Simulation summary

amorphous Si3N4 with surface densities of 4.3 NH2 and 4.3 NH per nm², reaction [C11H19O2]* + HfCp(NMe2)3 → NMe2* + [C11H19O2]Hf(C5H5)(NMe2)2 (HfCp(NMe2)3 = (cyclopentadienyl)tris(dimethylamido)hafnium) at a full inhibitor layer of 2,2,6,6-tetramethyl-3,5-heptanedione (enol) (bound by Hthd + NH2* → C11H19O2* + NH3; 1.7 per nm²), 1.16 nm² supercell, gas pressure 10 Pa | transition-state theory on ωB97M-V//r2SCAN+rVV10 (remark: not checked against measurements; from a constrained structure, not a true saddle; its edge-sharing tetrahedra may be unusually reactive; one patch of a glass that a learned potential made; the slab has a lower form; with estimated vibrations) | log10 of the forward rate constant from the adsorbed state (s⁻¹) at 250 °C: -60.8
gallium zinc oxide (amorphous, 1 Ga per 1 Zn), Ga atom (bonded to 3 O and 1 H; to 4 O without the defect; 1.49 Å from the defect) at an O vacancy holding one H (charge -1; as H on metal; the missing O was bonded to 2 Ga and 2 Zn; nearest metals Ga at 1.5 Å, Ga at 1.6 Å, Zn at 1.9 Å, Zn at 2.4 Å and Zn at 2.9 Å) | HSE06 on r2SCAN geometries (remark: such values missed their lab check; a learned potential made the glass; metals trap two of the electrons, and in HSE06 such forms are almost never as stable as charge +1) | ⁷¹Ga quadrupole coupling C_Q (eQV_zz/h): 9.7 MHz
4H-SiC (P63mc, hexagonal), vacant C site, 4H polytype, charge +1, spin 1/2, on the quasi-cubic site of C, about Cs symmetry, nucleus: Si with 3 C at 1.86 to 1.91 Å, 3.04 Å from the atom with the most spin | HSE06 (remark: the isotropic part lacks core polarization) | ²⁹Si HFC A_xx (principal value of smallest magnitude): -79.9 MHz | ²⁹Si A-tensor principal component of second-largest magnitude: -81.8 MHz | largest-magnitude principal value of the ²⁹Si hyperfine tensor: -121 MHz
bare Cu(100), ordered monolayer of the carboxylic acid C5H10O2 (R-COOH → RCOO* + ½ H2, R = butyl), 5.26 molecules per nm², 2 per cell | rev-vdW-DF2 (remark: this kind of calculation missed its lab check) | coating thickness t (highest atom of the surface before coating to highest atom of the monolayer, H ignored): 6.7 Å